Calculations on VCoB8 (space group #14) with DFT (PBE) yield a density of 4.34 g/cm³, an energy above competing phases of 126 meV/atom, a cohesive energy of 6.22 eV/atom and a states at Fermi level of 0.37 per eV per atom.